Computed values

Calculations on dissociative electron attachment to gas-phase HCOOH yielding H⁻ and HOCO (parent molecule: formic acid) with ωB97M-V//ωB97X-D3(BJ) (remark: not checked against measurements) yield a thermochemical threshold Eth(0 K) of 3.48 eV.
Calculations on the gas-phase dissociative electron attachment e⁻ + SiHMe2Cl → SiHMeCl⁻ + CH3 with B2GP-PLYP-D3(BJ)//ωB97X-D3(BJ) (remark: not checked against measurements) yield a thermochemical threshold Eth(0 K) of 2.31 eV.